First-principles data

| Crystal | Symmetry | Functional | Result |
|---|---|---|---|
| BeZnS₂ | No. 160 | HSE06@PBE | computed lowest direct band-gap energy E_dir 4.548 eV |
| LiBaAs | P-6m2 | DFT (PBEsol) | volume 26 Å³ per atom |